DFT results

We ran r2SCAN+rVV10 on wurtz-stannite Cu<sub>2</sub>CdSiS<sub>4</sub> and found that its net spin moment is 0.0 μB/atom.

We ran r2SCAN+U on PbFeF<sub>7</sub> in Cmcm and found that its net spin moment is 0.0 μB/atom.

We ran PBEsol on CaThNi<sub>4</sub> in F-43m and found that its net spin moment is 0.0 μB/atom.

When Ag<sub>2</sub>HgO<sub>2</sub> in P4<sub>1</sub>2<sub>1</sub>2 is calculated with HSE06, the net spin moment is 0.0 μB/atom.

We ran r2SCAN on Sc<sub>3</sub>RhPt<sub>2</sub>Sn<sub>3</sub> in P-62m and found that its net spin moment is 0.0 μB/atom.

We ran r2SCAN on LiMnO<sub>3</sub> in Cc and found that its net spin moment is 0.0 μB/atom.

When YNbN<sub>2</sub>I<sub>2</sub> in P2/c is calculated with r2SCAN+D4, the net spin moment is 0.0 μB/atom.

When Ag3FeSc3RhO9 in P3m1 is calculated with r2SCAN+U, the net spin moment is 0.0 μB/atom.

We ran r2SCAN+rVV10 on nickel chromate in Cmcm and found that its net spin moment is 0.0 μB/atom.

When C<sub>5</sub>H<sub>8</sub>O<sub>4</sub>Se<sub>3</sub> in P1 is calculated with r2SCAN+D3, the net spin moment is 0.0 μB/atom.

We ran r2SCAN+U on NaTl<sub>2</sub>FeF<sub>6</sub> in Fm-3m and found that its net spin moment is 0.0 μB/atom.

We ran r2SCAN on Li<sub>2</sub>MgH<sub>4</sub> in Pbam and found that its net spin moment is 0.0 μB/atom.

When Cs2RbAg3Bi2 in R-3m is calculated with r2SCAN+rVV10, the net spin moment is 0.0 μB/atom.

When Li<sub>2</sub>Fe<sub>3</sub>MoO<sub>6</sub> in Cm is calculated with r2SCAN+U, the net spin moment is 0.0 μB/atom.

When Fe<sub>2</sub>NiIrPt in Imm2 is calculated with r2SCAN, the net spin moment is 1.7 μB/atom.

When TaNb2Os4Ir in P2/m is calculated with r2SCAN, the net spin moment is 0.0 μB/atom.

When RuPb<sub>2</sub>H<sub>6</sub> in Fm-3m is calculated with r2SCAN, the net spin moment is 0.0 μB/atom.

When Sc<sub>2</sub>TiRh<sub>5</sub>Al<sub>2</sub> in R-3m is calculated with r2SCAN, the net spin moment is 0.0 μB/atom.

When corundum-type Mg4Ta2O9 in P-3c1 is calculated with r2SCAN, the net spin moment is 0.0 μB/atom.

When NaEuOs<sub>4</sub>P<sub>4</sub> in Cmmm is calculated with r2SCAN, the net spin moment is 0.7 μB/atom.

We ran r2SCAN on Zr2TiTl in P4/mmm and found that its net spin moment is 0.0 μB/atom.

When ZrMnSiH in P4/nmm is calculated with PBE, the net spin moment is 0.5 μB/atom.

When Ag2LaAlS4 in I-42m is calculated with r2SCAN+rVV10, the net spin moment is 0.0 μB/atom.

We ran PBE on half-Heusler ZrPtPb and found that its net spin moment is 0.0 μB/atom.